Simulation summary

orthorhombic In4GaAsSb4 [Imm2, no. 44], pressure: 6 GPa by r²SCAN (remark: without LO-TO splitting) → highest phonon wavenumber at q = 0 (without LO–TO splitting) 233 cm-1
Sc2Zr2CoNiZn2 [I4mm] by r²SCAN (remark: without LO-TO splitting) → highest phonon wavenumber at q = 0 (without LO–TO splitting) 255 cm-1
trigonal NaHf2N3 [P-3m1, no. 164], (0001) in-plane biaxial strain of -0.5% by PET-MAD-S 1.6 (machine-learned potential) (remark: without LO-TO splitting) → highest phonon wavenumber at q = 0 (without LO–TO splitting) 634 cm-1
orthorhombic FeB2 [Pmmn, no. 59] by PET-OMat-S (machine-learned potential) (remark: without LO-TO splitting) → highest phonon wavenumber at q = 0 (without LO–TO splitting) 887 cm-1
rhombohedral TlScF6 [R-3, no. 148], pressure: 15 GPa by r²SCAN (remark: without LO-TO splitting) → highest phonon wavenumber at q = 0 (without LO–TO splitting) 616 cm-1
tetragonal Cu2AlBSe4 [I-4, no. 82] by r²SCAN (remark: without LO-TO splitting) → highest phonon wavenumber at q = 0 (without LO–TO splitting) 539 cm-1
rhombohedral BiYO3 [R-3, no. 148] by rVV10 (remark: without LO-TO splitting) → highest phonon wavenumber at q = 0 (without LO–TO splitting) 521 cm-1
monoclinic SnPbGe3Si3 [Pm, no. 6], (001) in-plane biaxial strain of -1.6% by SevenNet-0 (machine-learned potential) (remark: without LO-TO splitting) → highest phonon wavenumber at q = 0 (without LO–TO splitting) 346 cm-1
trigonal VTiSiC3 [P3m1, no. 156], pressure: 6 GPa by r²SCAN (remark: without LO-TO splitting) → highest phonon wavenumber at q = 0 (without LO–TO splitting) 822 cm-1
L10 NiFe, (110) in-plane biaxial strain of +1.5% by EAM (force field) (remark: without LO-TO splitting) → highest phonon wavenumber at q = 0 (without LO–TO splitting) 468 cm-1
orthorhombic Hg5S4Se [Imm2, no. 44] by r²SCAN (remark: without LO-TO splitting) → highest phonon wavenumber at q = 0 (without LO–TO splitting) 268 cm-1
CaNi2Sn2O7 [I4/mmm] by SevenNet-0 (machine-learned potential) (remark: not the ground state; without LO-TO splitting) → highest phonon wavenumber at q = 0 (without LO–TO splitting) 757 cm-1